formula  symmetry  case  method  E_surf [J m-2]
HgAu2SnSe3S  Cm  (11-1) surface  r2SCAN+rVV10  0.34